niobium lead carbide (Nb4Pb2C3) (P-3m1, no. 164); DFT (r2SCAN); formation energy per atom -0.45 eV per atom
Sc8C2N3 (C2/m, no. 12), point defect He_i; DFT (r2SCAN); ΔM_tot of the cell on adding one He atom 0.00 μB
Sc2CoGa intermetallic (Fm-3m, no. 225), (110) surface; DFT (r2SCAN) (remark: on (110), next to Co and Sc); E_ads(dissociated CH4, adjacent fragments, r2SCAN) -1.48 eV
TiSi5O12 (P2); r2SCAN+U; density ρ 2.60 g/cm³
HgSc2HfS6 (I41/amd); DFT (r2SCAN); volume per atom 23.1 Å^3/atom
Na3Li2NbO4(O2) (C2/c, no. 15), (111) surface; DFT (r2SCAN) (remark: may be polar); surface energy σ 0.61 J m⁻²
scandium hafnium iridium germanide (ScHf2IrGe2) (Cmcm, no. 63); DFT (r2SCAN); shear modulus of elasticity 58 GPa; Young's modulus E 152 GPa
lithium copper telluride (Li9Cu7Te8) (F-43m, no. 216); r2SCAN+rVV10; shear modulus of elasticity 32 GPa; Young's modulus E 80 GPa
ThMgAsN (P4/nmm); DFT (r2SCAN); density ρ 7.11 g/cm³; formation energy with respect to competing phases -68 meV atom⁻¹; cohesive energy 5.32 eV per atom
Ca8Al3 intermetallic (C2/m, no. 12); DFT (r2SCAN) (remark: the magnetic order is undecided); maximum magnetic moment on an individual atom 0.08 μB; volume magnetization μ_0M 0.02 T; spin polarization ratio at the Fermi energy (absolute value) 39 %
nickel zinc nitride (Ni34Zn12N11) (Cmmm, no. 65); DFT (r2SCAN); formation energy per atom -0.17 eV per atom
CsBaNb22Bi4 (P4mm); r2SCAN+rVV10; formation energy per atom -0.06 eV per atom
titanium gallium carbide (Ti4GaC2) (Pmma, no. 51); DFT (r2SCAN); volume per atom 14.9 Å^3/atom
KNa3GeNb2TeO12 (R3, no. 146); DFT (r2SCAN); volume per atom 13.0 Å^3/atom
Ru2TaIn intermetallic (Fm-3m, no. 225), (100) surface; DFT (r2SCAN); work function 3.61 eV
AgSnF6 (P-1); DFT (r2SCAN); magnetic moment per atom 0.00 μ_B/atom